Simulation summary

a search for surface states (r2SCAN) run on As₂Mg (space group I4₁22) (remark: may differ on a face or cut of like energy) finished: theoretical extension of empty surface states into the gap from the conduction band edge = 0.00 eV, theoretical energy by which filled surface states extend into the bandgap = 0.11 eV, theoretical combined extension of occupied and unoccupied surface states into the gap = 0.11 eV
r2SCAN+D4 run on BiFO (space group Pbcm) finished: elastic shear modulus = 32 GPa, elastic modulus = 83 GPa
r2SCAN meta-GGA run on HfRh₂Ti (space group I4/mmm) finished: formation enthalpy = -0.81 eV per atom
r2SCAN meta-GGA run on Li8Ti12B32Br (space group R-3m) finished: elastic shear modulus = 70 GPa, elastic modulus = 169 GPa
r2SCAN meta-GGA run on B₄C₂KN₃ (space group Amm2) finished: formation enthalpy = -0.92 eV per atom
r2SCAN meta-GGA run on KO₆Rh₃ (space group P-6m2) finished: V/N = 15.4 Å3/atom
HSE06 hybrid DFT run on Ba₂Be₂O₃Te (space group R32) finished: theoretical band-gap energy = 3.52 eV
r2SCAN meta-GGA run on Co₈Ni (space group I4/mmm), (301) facet finished: surface energy per unit area = 2.32 J/m²
r2SCAN meta-GGA run on Cs₈O₃₅Si₆TeTi₆Zr₄ (space group P1) finished: magnetic moment per atom = 0.00 Bohr magnetons per atom
r2SCAN meta-GGA run on C₃Hf₄In₂ (space group C2/m), NM calculation finished: V/N = 16.0 Å3/atom
RPBE run on CuGeTi (space group I4/mmm), (112) facet, slab: large finished: RPBE adsorption energy of OH = -0.65 eV
r2SCAN meta-GGA run on NbO₄Rb₃ (space group P2₁3), (110) facet finished: valence band maximum below the vacuum level = 5.21 eV